| Compound | Symmetry | Method | Electronic DOS at the Fermi energy [per eV per atom] |
|---|---|---|---|
| Ag3In4 | P6/mmm | DFT (r2SCAN) | 0.36 |
| VAuGa | P4/nmm | DFT (r2SCAN) | 0.58 |
| intermetallic Ba2Rh3PdSn4 | P-4m2, tetragonal | DFT (r2SCAN) | 0.71 |
| intermetallic NbMoCo | Fddd, orthorhombic | DFT (r2SCAN) | 1.11 |
| niobium chromium ruthenium boride Nb5CrRu10B4 | P4/m, tetragonal | DFT (r2SCAN) | 0.30 |
| LaYSbO2 | I4mm, tetragonal | DFT (r2SCAN) | 0.15 |
| intermetallic Cu3Zn | Pmmn, orthorhombic | DFT (r2SCAN) | 0.25 |
| Ca4Pd3Sb8 | P-4m2 | r2SCAN+rVV10 | 0.51 |